Computed values

reaction Ti(CH3)2Cp2* → Ti(cyclo[CCHCHCHCH])(CH3)2(Cp)* + H* on Si-terminated C54-TiSi2(111) precovered with 2.8 (Cp) per nm², surface cell area 1.82 nm² / harmonic transition-state theory on RPBE//rev-vdW-DF2 (remark: the surface itself rearranges; may be too fast, as any rise to the separated fragments isn't counted; the reactant is unbound in this method, so this means little) / log10 of the forward rate constant in s⁻¹ (200 °C): -16.6 / log10 of the forward rate constant in s⁻¹ (300 °C): -11.9 / log10 of the forward rate constant in s⁻¹ (400 °C): -8.6
barium-doped Hf0.25Zr0.75O2 in the polar Pca2_1 phase, Ba on 6.25% of cation sites with compensating V_O on 3.12% of O sites, σ = 0, Zr23Hf7Ba2O62 SQS (one configuration), homogeneous P reversal through Pbcm, O anions traversing the metal planes / r2SCAN+rVV10 (remark: this method missed its lab check; real films switch at far lower fields) / intrinsic coercive field from the path's steepest slope (forward): 15.6 MV/cm / intrinsic coercive field from the path's steepest slope (backward): 15.5 MV/cm
the aqueous cleavage of the Si-Ge bond of SiH-Ge at a corner of a ten-atom cage cut from silicon and capped with H, as on a (111) face, with Si elsewhere (a cluster model of SiGe) by HF2⁻, 3 further explicit waters, etchant at 1 mol/L, associative path / ωB97M-V/SMD//B3LYP-D4 (remark: this method missed its lab check) / Gibbs energy of the reactant complex relative to the separated reactants (25 °C): 25.9 kJ/mol / Gibbs energy of the first transition state relative to the separated reactants (Si-F forms, 25 °C): 60.4 kJ/mol / Gibbs energy of the first intermediate relative to the separated reactants (adduct, 25 °C): 52.9 kJ/mol / Gibbs energy of the second intermediate relative to the separated reactants (with the bond broken and a new group on the center, 25 °C): 72.5 kJ/mol / Gibbs energy of the third transition state relative to the separated reactants (H transfer, 25 °C): 73.6 kJ/mol / Gibbs energy of the product complex relative to the separated reactants (25 °C): -28.3 kJ/mol
gas-phase dissociative electron attachment e⁻ + MoCl5(OSiMe3) → MoCl4(OSiMe3) + Cl⁻ / ωB97M-V//ωB97X-D3(BJ) (remark: not checked against measurements; far from the other functionals) / thermochemical threshold energy at 0 K: -2.62 eV